Simulation summary

Q: What does r²SCAN+rVV10 give for BaRh2Sb2 (space group C2/c)?
A: The modulus of rigidity (G) is 30 GPa and the modulus of elasticity in tension is 77 GPa.